Computed values

compound  system  theory  remark  result
Ga2O3 with an amorphous structure  Ga atom (bonded to 4 O; 3.66 Å from the defect) at interstitial H (charge -1; as a hydroxyl; nearest metals Ga at 2.4 Å, Ga at 2.7 Å, Ga at 3.6 Å, Ga at 3.7 Å and Ga at 3.7 Å)  LAK on r2SCAN geometries  such values missed their lab check; a learned potential made the glass; metals trap two of the electrons, and in HSE06 such forms are almost never as stable as charge +1  gallium-71 quadrupolar coupling C_Q -23.1 MHz
amorphous InGaZnO4 of low density (5.24 g/cm³)  Ga atom (bonded to 4 O; 3.98 Å from the defect) at interstitial H (charge -1; as a hydroxyl; nearest metals Zn at 2.4 Å, Zn at 2.4 Å, Ga at 2.7 Å, In at 3.0 Å and Zn at 3.4 Å)  HSE06 on r2SCAN geometries  such values missed their lab check; a learned potential made the glass; metals trap two of the electrons, and in HSE06 such forms are almost never as stable as charge +1; includes a lasting rearrangement of the glass  gallium-71 quadrupolar coupling C_Q -17.4 MHz
amorphous oxide of In and Ga in the atomic ratio 1:5  Ga atom (bonded to 4 O; 3.36 Å from the defect) at an O vacancy holding one H (charge +1; as H on metal; the missing O was bonded to 3 Ga; nearest metals Ga at 1.9 Å, Ga at 2.1 Å, Ga at 2.3 Å, In at 3.0 Å and Ga at 3.4 Å)  LAK on r2SCAN geometries  such values missed their lab check; a learned potential made the glass  gallium-71 quadrupolar coupling C_Q 19.9 MHz
amorphous phase of In-Ga-Zn-O with 1:4:1 cation stoichiometry  Ga atom (neighbours O at 1.88, 1.92, 1.93 and 2.32 Å; H at 1.53 Å; nearest metal Ga at 3.08 Å; 1.53 Å from the defect) at an O vacancy holding one H (charge -1; as H on metal; the missing O was bonded to 1 In and 2 Ga; nearest metals Ga at 1.7 Å, In at 1.8 Å, Ga at 2.3 Å, Ga at 3.2 Å and Ga at 3.3 Å)  HSE06 on r2SCAN geometries  such values missed their lab check; a learned potential made the glass; metals trap two of the electrons, and in HSE06 such forms are almost never as stable as charge +1  gallium-71 quadrupolar coupling C_Q -26.1 MHz; EFG asymmetry parameter η 0.75
amorphous phase of In-Ga-Zn-O with 1:1:2 cation stoichiometry  Ga atom (bonded to 4 O; 2.78 Å from the defect) at interstitial H (charge -1; as a hydroxyl; nearest metals Zn at 2.4 Å, Zn at 2.4 Å, Zn at 2.5 Å, Ga at 2.8 Å and In at 3.0 Å)  HSE06 on r2SCAN geometries  such values missed their lab check; a learned potential made the glass; it may ionize in a larger cell; metals trap two of the electrons, and in HSE06 such forms are almost never as stable as charge +1  gallium-71 quadrupolar coupling C_Q 6.8 MHz
amorphous oxide of In and Ga in the atomic ratio 2:1  Ga atom (bonded to 4 O at 1.83 to 1.86 Å), defect-free, melt-quenched sample 1  LAK on r2SCAN geometries  such values missed their lab check; a learned potential made the glass  gallium-71 quadrupolar coupling C_Q 25.7 MHz
amorphous oxide of In and Ga in the atomic ratio 3:1  Ga atom (bonded to 4 O at 1.83 to 1.88 Å) (the lower in coupling of 2 such), defect-free, melt-quenched sample 2  HSE06 on r2SCAN geometries  such values missed their lab check; a learned potential made the glass  gallium-71 quadrupolar coupling C_Q 6.5 MHz
amorphous In-Ga-Zn oxide (In:Ga:Zn = 2:2:1)  Ga atom (bonded to 5 O; 2.42 Å from the defect) at interstitial H (charge +1; as a hydroxyl; nearest metals Ga at 2.4 Å, Zn at 2.5 Å, Ga at 2.5 Å, Ga at 2.8 Å and In at 2.9 Å)  HSE06 on r2SCAN geometries  such values missed their lab check; a learned potential made the glass; includes a lasting rearrangement of the glass  gallium-71 quadrupolar coupling C_Q 17.3 MHz
amorphous phase of In-Ga-Zn-O with 1:3:2 cation stoichiometry  Ga atom (bonded to 5 O; 3.42 Å from the defect) at an O vacancy holding one H (charge -1; as H on metal; the missing O was bonded to 1 In, 1 Ga and 2 Zn; nearest metals Zn at 1.4 Å, Ga at 1.6 Å, Zn at 2.3 Å, In at 2.4 Å and Ga at 3.4 Å)  HSE06 on r2SCAN geometries  such values missed their lab check; a learned potential made the glass; it may ionize in a larger cell; metals trap two of the electrons, and in HSE06 such forms are almost never as stable as charge +1  gallium-71 quadrupolar coupling C_Q 9.9 MHz
amorphous In-Ga-Zn oxide (In:Ga:Zn = 4:2:3)  Ga atom (bonded to 5 O; 3.64 Å from the defect) at interstitial H (charge -1; as a hydroxyl; nearest metals Zn at 2.5 Å, In at 2.7 Å, In at 2.7 Å, In at 2.9 Å and Ga at 3.1 Å)  LAK on r2SCAN geometries  such values missed their lab check; a learned potential made the glass; it may ionize in a larger cell; metals trap two of the electrons, and in HSE06 such forms are almost never as stable as charge +1; the sign means little, as η is near 1  gallium-71 quadrupolar coupling C_Q -11.5 MHz
amorphous phase of In-Ga-Zn-O with 2:3:1 cation stoichiometry  Ga atom (bonded to 4 O at 1.83 to 1.85 Å), defect-free, melt-quenched sample 1  r2SCAN meta-GGA  such values missed their lab check; a learned potential made the glass  gallium-71 quadrupolar coupling C_Q 13.1 MHz; EFG asymmetry parameter η 0.33
amorphous phase of In-Ga-Zn-O with 3:1:2 cation stoichiometry  Ga atom (bonded to 4 O at 1.80 to 1.87 Å), defect-free, melt-quenched sample 1  r2SCAN with semicore states  such values missed their lab check; a learned potential made the glass  gallium-71 quadrupolar coupling C_Q -18.0 MHz